Simulation summary

We ran DFT-r2SCAN on Rb3Pt2O4 (Cmcm) and found that its mean Bader effective charge Q<sub>B</sub> of Rb is 0.84 e, its mean Bader effective charge Q<sub>B</sub> of Pt is 0.82 e and its mean Bader effective charge Q<sub>B</sub> of O is -1.04 e.
We ran DFT-r2SCAN on LaNi5Sn2 (Immm) and found that its mean Bader effective charge Q<sub>B</sub> of La is 1.48 e, its mean Bader effective charge Q<sub>B</sub> of Ni is -0.35 e and its mean Bader effective charge Q<sub>B</sub> of Sn is 0.13 e.
When SrCu<sub>2</sub>GeSe<sub>4</sub> (I222) is calculated with DFT-r2SCAN, the mean Bader effective charge Q<sub>B</sub> of Sr is 1.57 e, the mean Bader effective charge Q<sub>B</sub> of Cu is 0.35 e, the mean Bader effective charge Q<sub>B</sub> of Ge is 1.02 e and the mean Bader effective charge Q<sub>B</sub> of Se is -0.82 e.
When Zr2CoRhAs2 (Pm) is calculated with DFT-r2SCAN, the mean Bader effective charge Q<sub>B</sub> of Zr is 1.64 e, the mean Bader effective charge Q<sub>B</sub> of Co is -0.64 e, the mean Bader effective charge Q<sub>B</sub> of Rh is -0.99 e and the mean Bader effective charge Q<sub>B</sub> of As is -0.82 e.
When the magnesium cadmium cobalt fluoride MgCdCo<sub>2</sub>F<sub>8</sub> (Cmmm) is calculated with r²SCAN+U, the mean Bader effective charge Q<sub>B</sub> of Mg is 1.80 e, the mean Bader effective charge Q<sub>B</sub> of Cd is 1.52 e, the mean Bader effective charge Q<sub>B</sub> of Co is 1.56 e and the mean Bader effective charge Q<sub>B</sub> of F is -0.80 e.
We ran r²SCAN+rVV10 on the potassium manganese chromium telluride KMn<sub>2</sub>Cr<sub>3</sub>Te<sub>8</sub> (C2/m) and found that its mean Bader effective charge Q<sub>B</sub> of K is 0.83 e, its mean Bader effective charge Q<sub>B</sub> of Mn is 0.96 e, its mean Bader effective charge Q<sub>B</sub> of Cr is 0.98 e and its mean Bader effective charge Q<sub>B</sub> of Te is -0.71 e.
When C17H20O (Cc) is calculated with r²SCAN+rVV10, the mean Bader effective charge Q<sub>B</sub> of C is 0.04 e, the mean Bader effective charge Q<sub>B</sub> of H is 0.02 e and the mean Bader effective charge Q<sub>B</sub> of O is -1.15 e.
When C<sub>15</sub>H<sub>16</sub>N<sub>5</sub>O<sub>3</sub> (P-1) is calculated with r²SCAN+rVV10, the mean Bader effective charge Q<sub>B</sub> of C is 0.37 e, the mean Bader effective charge Q<sub>B</sub> of H is 0.15 e, the mean Bader effective charge Q<sub>B</sub> of O is -1.23 e and the mean Bader effective charge Q<sub>B</sub> of N is -0.86 e.
We ran r²SCAN+rVV10 on Cs2RbP2 (C2/c) and found that its mean Bader effective charge Q<sub>B</sub> of Cs is 0.67 e, its mean Bader effective charge Q<sub>B</sub> of Rb is 0.73 e and its mean Bader effective charge Q<sub>B</sub> of P is -1.04 e.
When the scandium zirconium antimonide ScZrSb (I4/mmm) is calculated with DFT-r2SCAN, the mean Bader effective charge Q<sub>B</sub> of Sc is 1.43 e, the mean Bader effective charge Q<sub>B</sub> of Zr is 0.53 e and the mean Bader effective charge Q<sub>B</sub> of Sb is -1.96 e.
We ran DFT-r2SCAN on intermetallic Mg<sub>5</sub>AgIn (P4/mmm) and found that its mean Bader effective charge Q<sub>B</sub> of Mg is 1.12 e, its mean Bader effective charge Q<sub>B</sub> of Ag is -2.86 e and its mean Bader effective charge Q<sub>B</sub> of In is -2.76 e.
When the europium germanide Eu<sub>2</sub>Ge (Pnma) is calculated with DFT-r2SCAN, the mean Bader effective charge Q<sub>B</sub> of Eu is 1.09 e and the mean Bader effective charge Q<sub>B</sub> of Ge is -2.18 e.
When intermetallic Hf<sub>3</sub>RuCu<sub>2</sub> (P4/mmm) is calculated with DFT-r2SCAN, the mean Bader effective charge Q<sub>B</sub> of Hf is 1.40 e, the mean Bader effective charge Q<sub>B</sub> of Ru is -1.70 e and the mean Bader effective charge Q<sub>B</sub> of Cu is -1.26 e.
When CrO(SeO<sub>4</sub>) (P-1) is calculated with DFT-r2SCAN, the mean Bader effective charge Q<sub>B</sub> of Cr is 2.12 e, the mean Bader effective charge Q<sub>B</sub> of Se is 3.00 e and the mean Bader effective charge Q<sub>B</sub> of O is -1.02 e.
We ran DFT-r2SCAN on the lanthanum platinum germanide LaPt<sub>2</sub>Ge<sub>3</sub> (I4/mmm) and found that its mean Bader effective charge Q<sub>B</sub> of La is 1.63 e, its mean Bader effective charge Q<sub>B</sub> of Pt is -1.07 e and its mean Bader effective charge Q<sub>B</sub> of Ge is 0.17 e.
When LaNiPdAl (P63mc) is calculated with DFT-r2SCAN, the mean Bader effective charge Q<sub>B</sub> of La is 1.48 e, the mean Bader effective charge Q<sub>B</sub> of Ni is -1.16 e, the mean Bader effective charge Q<sub>B</sub> of Pd is -1.65 e and the mean Bader effective charge Q<sub>B</sub> of Al is 1.33 e.
When Ba<sub>4</sub>SbAsI<sub>2</sub> (P2/m) is calculated with r²SCAN+rVV10, the mean Bader effective charge Q<sub>B</sub> of Ba is 1.35 e, the mean Bader effective charge Q<sub>B</sub> of Sb is -1.84 e, the mean Bader effective charge Q<sub>B</sub> of As is -1.89 e and the mean Bader effective charge Q<sub>B</sub> of I is -0.83 e.
We ran DFT-r2SCAN on the rhodium platinum boride Rh<sub>3</sub>Pt<sub>2</sub>B<sub>2</sub> (C2/m) and found that its mean Bader effective charge Q<sub>B</sub> of Rh is -0.03 e, its mean Bader effective charge Q<sub>B</sub> of Pt is -0.28 e and its mean Bader effective charge Q<sub>B</sub> of B is 0.33 e.
When RbGeSbTe<sub>3</sub> (P2<sub>1</sub>/m) is calculated with r²SCAN+rVV10, the mean Bader effective charge Q<sub>B</sub> of Rb is 0.78 e, the mean Bader effective charge Q<sub>B</sub> of Ge is 0.30 e, the mean Bader effective charge Q<sub>B</sub> of Sb is 0.72 e and the mean Bader effective charge Q<sub>B</sub> of Te is -0.60 e.
We ran DFT-r2SCAN on intermetallic Zr<sub>2</sub>TiSn (P4/mmm) and found that its mean Bader effective charge Q<sub>B</sub> of Zr is 0.59 e, its mean Bader effective charge Q<sub>B</sub> of Ti is 0.52 e and its mean Bader effective charge Q<sub>B</sub> of Sn is -1.70 e.
When intermetallic PdIn<sub>2</sub>Sn<sub>2</sub> (I4<sub>1</sub>/amd) is calculated with DFT-r2SCAN, the mean Bader effective charge Q<sub>B</sub> of Pd is -0.74 e, the mean Bader effective charge Q<sub>B</sub> of In is 0.34 e and the mean Bader effective charge Q<sub>B</sub> of Sn is 0.02 e.
When intermetallic SrSn<sub>4</sub> (Imma) is calculated with DFT-r2SCAN, the mean Bader effective charge Q<sub>B</sub> of Sr is 1.35 e and the mean Bader effective charge Q<sub>B</sub> of Sn is -0.34 e.
When intermetallic Au<sub>2</sub>ZnIn (Pmmn) is calculated with DFT-r2SCAN, the mean Bader effective charge Q<sub>B</sub> of Au is -0.65 e, the mean Bader effective charge Q<sub>B</sub> of Zn is 0.53 e and the mean Bader effective charge Q<sub>B</sub> of In is 0.77 e.
When intermetallic Ti<sub>2</sub>Ga (P6<sub>3</sub>/mmc) is calculated with DFT-r2SCAN, the mean Bader effective charge Q<sub>B</sub> of Ti is 0.84 e and the mean Bader effective charge Q<sub>B</sub> of Ga is -1.68 e.